C22H12Br2N2O2 (space group No. 7)
functional: r2SCAN+rVV10
electrons per atom (filled shells, C 2p): 2.7
band centre from the valence band top (filled shells, C 2p): -5.25 eV
electrons per atom (filled shells, H 1s): 0.7
band centre from the valence band top (filled shells, H 1s): -6.21 eV
electrons per atom (filled shells, O 2p): 3.9
band centre from the valence band top (filled shells, O 2p): -5.44 eV

BaGa2IrMg (space group No. 123)
functional: r2SCAN meta-GGA
magnetisation: 0.046 T
spin polarisation at Fermi level: -19 %

InO8P2Ta (space group No. 12)
functional: r2SCAN shifted to the HSE06 gap
onset of direct absorption at 1 per μm: 3.89 eV
computed onset above band gap: 0.29 eV
onset of direct absorption at 10 per μm: 5.16 eV
direct absorption at 589 nm: 0.00 per μm
efficiency of an ideal solar cell 0.5 μm thick by direct absorption: 0.3 %

HgFeCl2 (space group C2/m)
functional: r2SCAN+U+rVV10
hole mass (along b): 0.41 m_e
hole mass (along a): 0.63 m_e

ScTa2Al4 (space group I4/mmm)
functional: r2SCAN meta-GGA
reflectance (450 nm): 51 %
reflectance (550 nm): 51 %
reflectance (633 nm): 48 %
reflectance (650 nm): 48 %

Ca4MgPd5 (space group No. 123)
functional: r2SCAN meta-GGA
remark: metallic, and in good metals electrons carry most of the heat
bulk over shear modulus: 2.77
longitudinal sound speed: 4.08 km/s
transverse sound speed: 2.01 km/s
mean sound speed: 2.26 km/s
Debye temperature: 247 K
minimum lattice thermal conductivity: 0.61 W/(m K)

Ba3PtO6 (space group C2/m)
functional: r2SCAN meta-GGA
site moments (Pt): 0.63 μB

GeMg2Pt9 (space group No. 123)
functional: r2SCAN meta-GGA
nearest neighbours (Mg–Pt): 2.77 Å
nearest neighbours (Pt–Ge): 2.77 Å
nearest neighbours (Pt–Pt): 2.77 Å

Ni2PtSc4 (space group No. 166)
functional: r2SCAN meta-GGA
energy of formation: -0.63 eV/atom

Al2Si4O10(O2) (space group P-1)
functional: r2SCAN+rVV10
elastic constant (C24): 9.8 GPa
elastic constant (C25): 5.3 GPa
elastic constant (C26): -4.0 GPa
elastic constant (C34): 1.0 GPa
elastic constant (C35): 1.1 GPa
elastic constant (C36): 5.1 GPa

Ca2Cu3Zn (space group No. 69)
functional: r2SCAN meta-GGA
computed band gap: 0.00 eV

AcCeLi2Se4 (space group No. 10)
functional: r2SCAN+rVV10
site moments (Ce): 1.01 μB

Ge4Ni3Pt (space group No. 6)
functional: r2SCAN meta-GGA
reflectance (450 nm): 49 %
reflectance (550 nm): 54 %
reflectance (633 nm): 55 %
reflectance (650 nm): 55 %

Pa4SeTcTe2 (space group No. 10)
functional: r2SCAN+rVV10
states at Fermi level with spin-orbit coupling: 1.46 per eV per atom

In4SbSe3 (space group No. 139)
functional: r2SCAN+rVV10
interband ε2 (3 eV): 18
interband ε2 (5 eV): 7.7

BaS5Y2Zn (space group No. 140)
functional: r2SCAN meta-GGA
field gradient Vzz (Zn): -3.13 ×10²¹ V/m²
field gradient's asymmetry (Zn): 0.00
quadrupole coupling size (Zn): 9.23 MHz
highest NQR line (Zn): 2.77 MHz